Calculated properties

| Compound | Space group | System | Theory | Calculated band gap [eV] |
|---|---|---|---|---|
| Mg2BiS | No. 166 | - | r2SCAN+rVV10 | 0.00 |
| CdHgSeTe | No. 6 | - | HSE06 hybrid DFT | 0.50 |
| Hf4Cr | No. 87 | - | HSE06 hybrid DFT | 0.00 |
| VFeSb | No. 216 | +0.5% uniaxial strain parallel to [001] | DFT (PBEsol) | 0.31 |